an O vacancy with added 2 H near the interface of amorphous SiO2 on amorphous InGaZnO4 (model 2), 0.4 Å into the amorphous SiO2 from interface 1 / HISS (remark: one site in one model; the passivant doesn't stay bonded at the defect; includes a wider rearrangement of the stack; an unsure charge correction; its depth differs with its charge; the same calculation in HSE06 missed its lab check) / thermodynamic transition level ε(+4/+2) relative to the valence band maximum of amorphous InGaZnO4 2.34 eV